First-principles data

Compound & Case & Theory & Remark & Result \\
\hline
the gas-phase reaction ZnCl2 + H2O → ZnCl(OH) + HCl & - & r2SCAN-D4//ωB97M-V & not checked against measurements; the saddle lies below the separated products; the barrier from the reactants' complex may be much higher & activation enthalpy at 298 K (one step, from separated reactants) 42.4 kJ/mol \\
the gas-phase reaction TaCl4(OiPr) → TaCl4(OH) + propene & - & ωB97M-V//PBE0-D3(BJ) & not checked against measurements & activation enthalpy at 298 K (one step) 150.7 kJ/mol; Gibbs energy of activation at 298 K and 1 bar (one step) 148 kJ/mol; Gibbs energy of activation at 500 K and 1 bar (one step) 145 kJ/mol; Gibbs energy of activation at 700 K and 1 bar (one step) 142 kJ/mol \\
gas-phase reaction SiH3(NMe2) + HF → SiH2F(NMe2) + H2 & - & ωB97M(2)//PBE0-D3(BJ) & not checked against measurements; the barrier from the reactants' complex may be much higher & activation enthalpy at 298 K (one step, from separated reactants) 105.8 kJ/mol \\
gas-phase reaction SiMe3(NMe2) + H2O → SiMe2(NMe2)(OH) + CH4 & - & CCSD(T)//PBE0-D3(BJ) & not checked against measurements; the barrier from the reactants' complex may be much higher & activation enthalpy at 298 K (one step, from separated reactants) 188.8 kJ/mol \\
gas-phase ligand exchange Ru(C2H5)Cp(CO)2 + AlI3 → RuCpI(CO)2 + Al(C2H5)I2 & - & PW6B95-D3(BJ)//ωB97X-D3(BJ) & not checked against measurements & activation enthalpy at 298 K (from separated reactants, singlet path) 7.9 kJ/mol \\
RhCl(CO)$_{2}$ + HI → RhHClI(CO)$_{2}$ (gas phase, oxidative addition) & - & PBE0-D3(BJ)//ωB97X-D3(BJ) & the same calculation in ωB97M-V missed its lab check on activation energies & activation enthalpy at 298 K (from separated reactants, singlet path) -55.1 kJ/mol \\
gas-phase reaction SiH3(iPr) → SiH4 + propene & - & r2SCAN-D4//PBE0-D3(BJ) & not checked against measurements & activation enthalpy at 298 K (one step) 309.7 kJ/mol \\
the gas-phase protolysis Ir(C2H4)2Cp + HI → Ir(C2H4)2I + CpH & - & PW6B95-D3(BJ)//ωB97X-D3(BJ) & the same calculation in ωB97M-V missed its lab check on activation energies & activation enthalpy at 298 K (from separated reactants, singlet path) 91.2 kJ/mol \\
the gas-phase reaction InMe2(NEtMe) → InMe2(NHMe) + C2H4 & - & r2SCAN-D4//PBE0-D3(BJ) & not checked against measurements & activation enthalpy at 298 K (one step) 247.3 kJ/mol \\
gas-phase reaction GaMe2(NEt2) → GaMe2(NHEt) + C2H4 & - & r2SCAN-D4//PBE0-D3(BJ) & not checked against measurements & activation enthalpy at 298 K (one step) 268.3 kJ/mol \\
the gas-phase reaction ZnH(OEt) → Zn + EtOH & - & PBE0-D3(BJ) & not checked against measurements & activation enthalpy at 298 K (one step) 252.6 kJ/mol; activation entropy at 298 K and 1 bar (one step) 8 J/(mol K) \\
gas-phase reaction Fe(hfac)3 + H2O → Fe(OH)(hfac)2 + Hhfac & hfac: hexafluoroacetylacetonato & ωB97M-V//PBE0-D3(BJ) & not checked against measurements; the saddle lies below the separated products; a ground state's spin is unsure; the barrier from the reactants' complex may be much higher & activation enthalpy at 298 K (one step, from separated reactants) 68.4 kJ/mol; Gibbs energy of activation at 298 K and 1 bar (one step, from separated reactants) 112 kJ/mol; Gibbs energy of activation at 500 K and 1 bar (one step, from separated reactants) 142 kJ/mol; Gibbs energy of activation at 700 K and 1 bar (one step, from separated reactants) 173 kJ/mol \\
gas-phase protolysis Rh(C2H4)2(acac) + HCOOH → Rh(C2H4)2(HCOO) + Hacac & Hacac: acetylacetone (enol), acac: acetylacetonate & r2SCAN-D4//ωB97X-D3(BJ) & the same calculation in ωB97M-V missed its lab check on activation energies; the saddle lies below the separated products & activation enthalpy at 298 K (from separated reactants, singlet path) -16.9 kJ/mol \\
gas-phase reaction Ta(NtBu)(NEtMe)3 + HF → Ta(NtBu)F(NEtMe)2 + HNEtMe & - & ωB97M-V//PBE0-D3(BJ) & not checked against measurements; the reactants first form a complex; the barrier from the reactants' complex may be much higher & activation enthalpy at 298 K (one step, from separated reactants) -34.3 kJ/mol; Gibbs energy of activation at 298 K and 1 bar (one step, from separated reactants) 13 kJ/mol; Gibbs energy of activation at 500 K and 1 bar (one step, from separated reactants) 45 kJ/mol; Gibbs energy of activation at 700 K and 1 bar (one step, from separated reactants) 78 kJ/mol \\
gas-phase reaction BiH2(NMe2) → BiH + HNMe2 & - & PBE0-D3(BJ) & not checked against measurements; the products need a change of spin & activation enthalpy at 298 K (one step) 127.7 kJ/mol; activation entropy at 298 K and 1 bar (one step) -3 J/(mol K) \\
gas-phase reaction GeH3(CF3) → GeH2 + CHF3 & - & r2SCAN-D4//PBE0-D3(BJ) & the same calculation in ωB97M-V missed its lab check & activation enthalpy at 298 K (one step) 231.2 kJ/mol \\
gas-phase reaction GeH$_{4}$ + HCl → GeH$_{3}$Cl + H$_{2}$ & - & r2SCAN-D4//ωB97X-D3(BJ) & the same calculation in ωB97M-V missed its lab check on activation energies & activation enthalpy at 298 K (from separated reactants, singlet path) 151.1 kJ/mol \\
homogeneous gas reaction in which InCl$_{3}$ and SiH$_{2}$Cl$_{2}$ swap ligands to yield InHCl$_{2}$ and SiHCl$_{3}$ & - & ωB97M-V//ωB97X-D3(BJ) & not checked against measurements & activation enthalpy at 298 K (from separated reactants, singlet path) 69.1 kJ/mol \\
gas-phase ligand exchange between SiHCl₃ and AlCl₃ to form SiCl₄ and AlHCl₂ & - & PW6B95-D3(BJ)//ωB97X-D3(BJ) & not checked against measurements & activation enthalpy at 298 K (from separated reactants, singlet path) 74.0 kJ/mol \\
gas-phase abstraction Ir(MeCp)(cod) + CH3 → Ir(cyclo[C(CH2)CHCHCHCH])(cod) + CH4 & cod: 1,5-cyclooctadiene & ωB97M-V//ωB97X-D3(BJ) & this method missed its lab check on activation energies & activation enthalpy at 298 K (from separated reactants, doublet path) 43.5 kJ/mol \\
the gas-phase reaction InH2(SMe) → InH + MeSH & - & PBE0-D3(BJ) & not checked against measurements & activation enthalpy at 298 K (one step) 173.3 kJ/mol; activation entropy at 298 K and 1 bar (one step) -1 J/(mol K) \\
gas-phase reaction CoBr2 + SiH4 → CoHBr + SiH3Br & - & ωB97M-V//PBE0-D3(BJ) & not checked against measurements; the saddle lies below the separated products; oxidative addition wasn't searched & activation enthalpy at 298 K (one step, from separated reactants) 80.2 kJ/mol; Gibbs energy of activation at 298 K and 1 bar (one step, from separated reactants) 115 kJ/mol; Gibbs energy of activation at 500 K and 1 bar (one step, from separated reactants) 139 kJ/mol; Gibbs energy of activation at 700 K and 1 bar (one step, from separated reactants) 163 kJ/mol \\
gas-phase reaction WCl5 + H2 → WHCl4 + HCl & - & PBE0-D3(BJ) & not checked against measurements; spin-orbit coupling is treated only roughly & activation enthalpy at 298 K (one step, from separated reactants) 96.5 kJ/mol; activation entropy at 298 K and 1 bar (one step, from separated reactants) -113 J/(mol K) \\
gas-phase reaction Nb(NtBu)(OiPr)3 → Nb(NtBu)(OH)(OiPr)2 + propene & - & ωB97M-V//PBE0-D3(BJ) & not checked against measurements & activation enthalpy at 298 K (one step) 262.2 kJ/mol; Gibbs energy of activation at 298 K and 1 bar (one step) 257 kJ/mol; Gibbs energy of activation at 500 K and 1 bar (one step) 253 kJ/mol; Gibbs energy of activation at 700 K and 1 bar (one step) 250 kJ/mol \\